Simulation summary

SnZnSc2O6 (space group R3); PBEsol+U (remark: doubtful); hole mass (harmonic mean over directions) 2.192 m_e
CuAg2GeS4 (space group I-4); SevenNet-l3i5 (machine-learned potential); energy of formation -0.22 eV/atom
MoB3 (space group R-3m); r2SCAN+rVV10; calculated band gap 0.00 eV
Li2O (space group P42/mnm), -1.2% (110) biaxial strain; r²SCAN; static permittivity 7.0; vs observed: unstrained Li2O (Fm-3m): static permittivity 6 (at 7-15 GHz, before irradiation, microwave cavity perturbation)
V2AuCu (space group P4mm); r²SCAN; volume 13.9 Å³/atom
SnCdPb2Te4 (space group P4mm); optPBE-vdW (remark: without LO-TO splitting); top optical phonon 111 cm-1
AgSbSn (space group Pmc21); TM (remark: doubtful: it includes the strain energy of another functional's geometry); energy of formation 0.02 eV/atom
ordered Ga0.6Al0.4P0.4Sb0.6 (space group R3m); GGA-PBEsol; volume 25.1 Å³/atom
TiAgCuFr2S4 (space group C222), uniaxial strain ∥ [010]: +2%, transverse dimensions constant; r²SCAN; calculated smallest direct gap 2.215 eV
B1 MgSe; DFT-LDA; volume 19.5 Å³/atom
AlLaLi2O4 (space group I-42m), +2.4% (110) biaxial strain; r²SCAN (remark: without LO-TO splitting); top optical phonon 684 cm-1
InAlPSb (space group Pmm2); AM05; volume 27.0 Å³/atom
cubic Hf3N4, +1.5% [110] uniaxial strain; r²SCAN; density 12.93 g/cm³; mean distance to the nearest neighbour 2.182 Å; shortest distance from Hf to its first shell of neighbours 2.178 Å; longest distance from Hf to its first shell of neighbours 2.543 Å; mean transverse strain -0.397 %; vs observed: unstrained Hf3N4 (cubic (c-Hf3N4), I-43d): density 13.06 g/cm³
Ga2InCa (space group Cmcm); SevenNet-0 (machine-learned potential); energy of formation -0.37 eV/atom
Hf2N2Se (space group P63/mmc), -0.75% (0001) biaxial strain; r²SCAN; energy relative to the unstrained cell 1.947 meV/atom; mean in-plane stress, positive in tension -2.820 GPa
RbMgAgTe2 (space group I-4m2), -0.5% uniaxial strain along [001]; DD-r2SCANH; calculated smallest direct gap 3.002 eV